Calculated properties

TaFeB4 [P6/mmm, #191] by r²SCAN → density of states at the Fermi energy including spin-orbit interaction 0.20 per eV per atom, cohesive energy including spin-orbit coupling 6.50 eV atom⁻¹
Ag14AuGa [Amm2] by r²SCAN → density of states at the Fermi energy including spin-orbit interaction 0.25 per eV per atom
LaRhBi [P-62m, #189] by r²SCAN → density of states at the Fermi energy including spin-orbit interaction 0.43 per eV per atom
Ta5AuS [F-43m, #216] by r²SCAN → density of states at the Fermi energy including spin-orbit interaction 0.48 per eV per atom
RhPt2 [P-3m1] by r²SCAN → density of states at the Fermi energy including spin-orbit interaction 1.27 per eV per atom, cohesive energy including spin-orbit coupling 5.19 eV atom⁻¹
NiPt2 [Pm, #6] by r²SCAN → density of states at the Fermi energy including spin-orbit interaction 1.03 per eV per atom, cohesive energy including spin-orbit coupling 5.02 eV atom⁻¹
RhBi [Pnma, #62] by r²SCAN → density of states at the Fermi energy including spin-orbit interaction 0.47 per eV per atom
Ba2Pd4SnBi3 [P-4m2, #115] by r²SCAN+rVV10 → density of states at the Fermi energy including spin-orbit interaction 0.53 per eV per atom
Ca2Pt [Fm-3m, #225] by r²SCAN → density of states at the Fermi energy including spin-orbit interaction 0.21 per eV per atom, cohesive energy including spin-orbit coupling 3.87 eV atom⁻¹
Ba2Pd2Au [C2/m] by r²SCAN → density of states at the Fermi energy including spin-orbit interaction 0.30 per eV per atom
V6RhSn [Pm-3] by r²SCAN → density of states at the Fermi energy including spin-orbit interaction 0.89 per eV per atom
SnVS3 [Pnma, #62] by r²SCAN+rVV10 → density of states at the Fermi energy including spin-orbit interaction 0.39 per eV per atom
MgAuZn2 [Cmcm, #63] by r²SCAN → density of states at the Fermi energy including spin-orbit interaction 0.30 per eV per atom
VMoPt2 [Cmmm, #65] by r²SCAN → density of states at the Fermi energy including spin-orbit interaction 0.79 per eV per atom
PdPt4Sb [P-1, #2] by r²SCAN → density of states at the Fermi energy including spin-orbit interaction 0.72 per eV per atom
SrScAu [P4/nmm, #129] by r²SCAN → density of states at the Fermi energy including spin-orbit interaction 0.93 per eV per atom